With a mean-field microkinetic model on optB88-vdW//rev-vdW-DF2 (worse than guessing on published processes), we obtain for thermal-mode ALD Ir on Ir(211) (precursor: IrF₆, co-reactant: HCOOH) (doses: 10 Pa for 2 s then 100 Pa for 10 s, with 5 s purges) (remark: this model missed its lab check; every site acts as a step edge in the model; no growth of Ir; that may be false, as this functional puts deposition too far uphill) a net Ir loading per cycle at T = 100 °C of -0.066 atoms/nm².